Calculated properties

[r2SCAN+D4] ClCuSeTe (space group P2₁/c, No. 14), two-dimensional crystal, layer number N = 1: valence band maximum below the vacuum level = 5.40 eV
[TASK] I₂S₂Zr (space group C2/m, No. 12), two-dimensional crystal, layer number N = 1: valence band maximum below the vacuum level = 6.40 eV
[r²SCAN] CaCl₂I₂Rb₂(100) surface (space group I4/mmm, No. 139), 13.3 Å thick film: valence band maximum below the vacuum level = 5.65 eV
[PBEsol+U] GeO₄Ti(110) surface (space group C2/m, No. 12), 10.5 Å thick film: valence band maximum below the vacuum level = 7.33 eV